Simulation summary

* gaseous SbH2(vinyl), name: dihydrido(vinyl)antimony: ωB97X-D3(BJ) Sb–H distance (center to ligand) 1.704 angstrom, Sb–C distance (center to ligand) 2.125 angstrom, angle C-Sb-H 95 °, H-Sb-H bond angle 91 °
* gaseous SbH2(SMe): PBE0-D3(BJ) Sb-L bond length (L bound through H) 1.716 angstrom, Sb-L bond length (L bound through S) 2.409 angstrom, partial charge on the central Sb from IAO population analysis 0.43 e, net atomic charge of the central antimony atom by Bader partitioning 1.04 e
* gaseous SbH2(OMe)⁻, doublet, anion of: dihydrido(methoxo)antimony: ωB97X-D3(BJ) Sb–H distance (center to ligand) 1.723 angstrom, Sb–O interatomic distance 2.209 angstrom, H-Sb-H bond angle 94 °, angle H-Sb-O 84 °